Computed values

GGA-PBEsol gives Cs6OCl4 in R-3c a ΔHf of -1.78 eV atom⁻¹. GGA-PBE predicts that Mg2SnGeO4 in Pm has a static relative permittivity of 11.9. GGA-PBEsol predicts that ordered MgAl0.25In0.75 in R-3m has a ΔHf of -0.05 eV atom⁻¹. GGA-PBEsol predicts that an ordered Sc2In0.5Ga0.5(11-20) slab in P-6m2 (9.9-Å-thick slab) has a density of electronic states g(E) within roughly 0.2 eV on either side of the Fermi level of 1.250 states/eV per atom. PET-OMat-S (machine-learned potential) gives MgZrNi2In in Cmmm a G_VRH of 41.73 GPa and a Hill Young's modulus EH of 109.7 GPa. EAM (force field) predicts that the (0001) surface of Ag in R-3m (21.8 Å film) has a surface formation energy of 0.90 J/m^2. When Ag (Fm-3m) is measured, the mean surface energy is 1.13 J/m². r²SCAN predicts that ordered Sn0.2Si0.3Ge0.5 in Imm2 (remark: doubtful: it includes the strain energy of another functional's geometry) has a ΔHf of 0.07 eV atom⁻¹. optB88-vdW predicts that Rb2KNaS6 in Cm (remark: doubtful) has a directional harmonic mean hole mass ⟨1/mh*⟩⁻¹ of 2.449 m_e. GGA-PBEsol gives the point defect V_La⁰ in LaYO3 in P3m1 ((0001)-oriented, in-plane biaxial strain of +2%, supercell size 30 atoms) a net spin magnetization integrated over the cell of 2.999 μ_B and a largest single-site spin moment (m_max) of 0.263 μ_B. MACE-MPA-0+D3(BJ) (machine-learned potential) gives ZrSn3S8 in P2/m a bulk modulus of 46 GPa. r²SCAN gives the point defect Sn_Ge⁰ (site 5 of 6) in ordered Sn0.25Ge0.75 in P3m1 (32-atom simulation cell) (remark: doubtful) a density of electronic states g(E) within roughly 0.4 eV on either side of the Fermi level of 0.115 states/eV per atom. GGA-PBE gives a film, in (111) orientation, of TiH2 (thickness ≈ 8 Å, Cl substituted for the outermost H) a vertical distance between the top and bottom atoms of 8.561 Å and a substituent–host nearest-neighbor distance in the film of 2.433 Å.